DFT results

We ran HSE06 on BaAuZn2Ga (I4mm) and found that its formation enthalpy is -0.42 eV atom⁻¹. We ran PBEsol on CrMo4Si3 (I4/mcm, No. 140) and found that its formation enthalpy is -0.46 eV atom⁻¹. We ran vdW-DF on Sb3Se4 (R-3m, No. 166) and found that its formation enthalpy is -0.20 eV atom⁻¹. When In2Ca6O (Fm-3m, No. 225) is calculated with r2SCAN+D3(BJ)-ATM, the formation enthalpy is -1.02 eV atom⁻¹. We ran rSCAN on Al3Ga5P6As2 (Cm, No. 8) (remark: doubtful: it includes the strain energy of another functional's geometry) and found that its formation enthalpy is -0.58 eV atom⁻¹. When LiRb4I5 (Immm, No. 71) is calculated with PET-OMat-S+D3(BJ) (machine-learned potential), the formation enthalpy is -1.65 eV atom⁻¹. When Al3InZn2O8 (Cm, No. 8) is calculated with PBEsol, the formation enthalpy is -2.35 eV atom⁻¹. When Al3Co3MoW (Pmm2, No. 25) is calculated with r²SCAN, the formation enthalpy is -0.11 eV atom⁻¹. When MoVP2 (P3m1, No. 156) is calculated with LDA (remark: doubtful: it includes the strain energy of another functional's geometry), the formation enthalpy is -0.82 eV atom⁻¹. When CdClI (P2/m) is calculated with rev-vdW-DF2, the formation enthalpy is -1.04 eV atom⁻¹. We ran LAK on PbTlBr3 (Pnma, No. 62) (remark: doubtful: it includes the strain energy of another functional's geometry) and found that its formation enthalpy is -1.29 eV atom⁻¹. When Mo3V3Sb2 (R32, No. 155) is calculated with r²SCAN, the formation enthalpy is -0.15 eV atom⁻¹.